First-principles data

1. NiSi2 (Fm-3m), randomly distributed Al_Si substitutional defects, 18% of Si sites, equivalent to 12.1 per 100 total lattice sites: DFT-PBEsol typical d_NN(Al–Al) 2.73 Å, typical distance d(Al–Ni) to the closest Ni atom 2.37 Å, typical distance d(Al–Si) to the closest Si atom 2.67 Å, typical d_NN(Ni–Ni) 3.73 Å, typical distance d(Ni–Si) to the closest Si atom 2.30 Å, typical d_NN(Si–Si) 2.68 Å